At the LAK with a full core hole on r2SCAN geometries level, an O atom (neighbours Ga at 1.87 Å (which has 5 O), Ga at 1.91 Å (4 O), In at 2.19 Å (5 O), In at 2.38 Å (6 O)) in amorphous InGaZnO4 (defect-free, quenched sample 3, 1 eV broadening, energy scale calibrated to ZnO's measured peak) (remark: such values missed their lab check; a learned potential made the glass) shows an onset energy of the oxygen K-edge NEXAFS spectrum at the 0.25 Mb level of 532.46 eV, a center of gravity of the O K-edge absorption from 528 to 548 eV of 538.84 eV, a 1st peak energy in O K-XANES (of 3 peaks) of 534.3 eV, an energy of the 2nd of 3 peaks in the O K-edge XANES of 536.0 eV and an O K-edge photoabsorption peak location (no. 3 of 3) of 541.1 eV.